Simulation summary

With r2SCAN, we obtain for rhombohedral PbGeF6 [R-3] a theoretical density of 6.50 g cm⁻³, an energy relative to competing phases of -79 meV/atom and a cohesion energy of 4.18 eV/atom.
Calculations on hexagonal CuGdSi [P6_3/mmc] with r2SCAN yield a theoretical density of 7.21 g cm⁻³, an energy relative to competing phases of -55 meV/atom, a cohesion energy of 4.88 eV/atom and a Fermi-level density of states of 0.46 per eV per atom.
Calculations on tetragonal sodium lutetium tetrafluoride [P4/mmm] with HSE06 yield a calculated minimum vertical gap between the valence and conduction bands of 9.07 eV.
Calculations on triclinic MnFeO4H2 [P1] with r²SCAN+U+rVV10 yield a theoretical density of 4.00 g cm⁻³.
With HSE06, we obtain for hexagonal YLa2Cl9 [P6_3] a magnetic moment per atom of 0.00 μB per atom.
Calculations on tetragonal HgMgBaAs2 [I-4m2] with r2SCAN yield a mean atomic volume of 26.1 A^3/atom.
Calculations on hexagonal Mn3ScB2 [P6/mmm] with r2SCAN yield a mean atomic volume of 11.4 A^3/atom.
With r2SCAN, we obtain for rhombohedral ZnNi7Ca2B2 [R-3m] a mean atomic volume of 12.6 A^3/atom.